Calculated properties

| compound | space group | functional | electronic band gap at the r2SCAN level without SOC [eV] |
|---|---|---|---|
| RaPaO2N | P4/mmm | r2SCAN meta-GGA | 2.08 |
| CsTl$_2$SeF | P2$_1$/m, No. 11 | r2SCAN meta-GGA | 1.31 |
| Na$_2$ThTe$_3$ | C2/m, No. 12 | r2SCAN meta-GGA | 2.05 |
| C$_3$F$_4$ | Pbcn, No. 60 | r2SCAN meta-GGA | 5.56 |
| Tl$_3$BiPa$_2$O$_9$ | P$\bar{3}$m1, No. 164 | r2SCAN meta-GGA | 1.46 |
| C$_6$H$_{16}$N$_6$O$_6$ | P2$_1$/c, No. 14 | r2SCAN meta-GGA | 3.28 |
| C$_{34}$H$_{22}$N$_2$S$_6$ | P$\bar{1}$, No. 2 | r2SCAN meta-GGA | 0.55 |
| KBa$_2$Br$_5$ | Immm, No. 71 | r2SCAN meta-GGA | 4.15 |
| BaAu2SiS4 | I222 | r2SCAN meta-GGA | 1.19 |
| La$_2$P$_3$N$_7$ | C2/c, No. 15 | r2SCAN meta-GGA | 3.16 |
| C$_4$H$_{10}$CaN$_2$O$_{10}$ | C2/c, No. 15 | r2SCAN meta-GGA | 3.97 |
| CsCuTeBr$_6$ | C2, No. 5 | r2SCAN meta-GGA | 1.29 |
| CsTlSeO$_4$ | I$\bar{4}$, No. 82 | r2SCAN meta-GGA | 4.44 |
| Ba3LaV3O12 | Cm | r2SCAN meta-GGA | 3.78 |
| Rb$_2$AlH$_5$ | P4/mmm, No. 123 | r2SCAN meta-GGA | 2.68 |
| MgIn$_2$Te$_4$ | R$\bar{3}$m, No. 166 | r2SCAN meta-GGA | 0.66 |